cubic CHf$_4$N$_3$ (space group No. 221) was studied in r2SCAN, where its density equals 13.53 g/cm³, its energy above competing phases equals 12 meV/atom, its cohesive energy equals 7.72 eV/atom and its states at Fermi level equals 0.26 per eV per atom. Within r2SCAN, hexagonal HfP$_5$Sc$_4$ (space group No. 194) is found to have a density of 4.59 g/cm³, an energy above competing phases of 53 meV/atom, a cohesive energy of 5.55 eV/atom and a states at Fermi level of 0.26 per eV per atom. orthorhombic Cu$_5$K$_6$O$_6$ (space group No. 65) was studied in r2SCAN+U, where its density equals 3.24 g/cm³, its energy above competing phases equals 23 meV/atom and its states at Fermi level equals 0.32 per eV per atom. Within r2SCAN, rhombohedral LuNaO$_2$ (space group No. 166) is found to have a density of 7.31 g/cm³, an energy above competing phases of -141 meV/atom and a cohesive energy of 5.83 eV/atom. Within r2SCAN, tetragonal MgNi (space group No. 123) is found to have a density of 5.04 g/cm³, an energy above competing phases of 59 meV/atom, a cohesive energy of 3.27 eV/atom and a states at Fermi level of 0.36 per eV per atom. Within r2SCAN, BaB4O7 (space group Pmn21) is found to have a density of 4.56 g/cm³, an energy above competing phases of -12 meV/atom and a cohesive energy of 6.70 eV/atom. Experiment gives BaB4O7 (monoclinic, P21/c) a density of 3.57 g/cm³ (single crystal). rhombohedral MnO$_3$Pt (space group No. 148) was studied in r2SCAN+U, where its density equals 8.64 g/cm³ and its energy above competing phases equals 105 meV/atom. Within HSE06, rhombohedral Al$_8$Nb$_5$O$_{48}$Sr$_{16}$Ta$_3$ (space group No. 166) is found to have a density of 6.00 g/cm³ and an energy above competing phases of 0 meV/atom. Within rev-vdW-DF2, triclinic Ge$_2$O$_2$PtRb$_6$S$_6$ (space group No. 2) is found to have a density of 4.00 g/cm³. Within r2SCAN, monoclinic NdO$_4$Y (space group No. 8) is found to have a density of 6.00 g/cm³ and an energy above competing phases of 15 meV/atom. orthorhombic F$_{12}$S$_2$Si (space group No. 58) was studied in r2SCAN+rVV10, where its density equals 2.71 g/cm³, its energy above competing phases equals 2 meV/atom and its cohesive energy equals 3.75 eV/atom. Within r2SCAN, rhombohedral CoCrO$_3$ (space group No. 161) is found to have a density of 5.83 g/cm³, an energy above competing phases of 31 meV/atom and a cohesive energy of 5.20 eV/atom. Within r2SCAN, triclinic O$_{20}$YZr$_9$ (space group No. 1) is found to have a density of 5.89 g/cm³, an energy above competing phases of 70 meV/atom and a cohesive energy of 7.35 eV/atom. Within r2SCAN, monoclinic IrP$_2$ (space group No. 14) is found to have a density of 9.22 g/cm³, an energy above competing phases of -137 meV/atom and a cohesive energy of 5.46 eV/atom. Measurements on it find a density of 9.32 g/cm³ (300 K). Li3Nb2Mo2Ru4GaGe3 (space group Cm) was studied in HSE06, where its density equals 8.47 g/cm³ and its energy above competing phases equals 67 meV/atom. cubic Zr2C (space group Fd-3m) was studied in r2SCAN, where its density equals 6.16 g/cm³, its energy above competing phases equals -4 meV/atom, its cohesive energy equals 7.06 eV/atom and its states at Fermi level equals 0.29 per eV per atom. trigonal Bi$_2$Ca$_2$S$_3$Te$_2$ (space group No. 164) was studied in r2SCAN+rVV10, where its density equals 5.60 g/cm³, its energy above competing phases equals 29 meV/atom and its cohesive energy equals 3.90 eV/atom. trigonal Cl$_9$Er$_2$Rb$_3$ (space group No. 164) was studied in r2SCAN+rVV10, where its density equals 3.65 g/cm³ and its energy above competing phases equals 28 meV/atom. Within r2SCAN+rVV10, tetragonal Ag$_2$CuO$_4$V (space group No. 82) is found to have a density of 6.10 g/cm³, an energy above competing phases of 89 meV/atom, a cohesive energy of 4.64 eV/atom and a states at Fermi level of 0.05 per eV per atom. CaZr2O2N2 (space group Cmc21) was studied in rev-vdW-DF2, where its density equals 5.24 g/cm³. rhombohedral B$_6$NbTi$_2$ (space group No. 166) was studied in r2SCAN, where its density equals 5.34 g/cm³, its energy above competing phases equals -7 meV/atom, its cohesive energy equals 6.88 eV/atom and its states at Fermi level equals 0.23 per eV per atom. CsGa2Al2Sb3Te2 (space group P-4m2) was studied in r2SCAN+rVV10, where its density equals 4.95 g/cm³, its energy above competing phases equals 26 meV/atom and its cohesive energy equals 3.28 eV/atom. trigonal AsGa$_2$Ge$_2$InLi$_2$ (space group No. 156) was studied in r2SCAN+rVV10, where its density equals 5.06 g/cm³ and its cohesive energy equals 3.22 eV/atom. orthorhombic CsNiO$_2$ (space group No. 64) was studied in r2SCAN+U, where its density equals 4.23 g/cm³.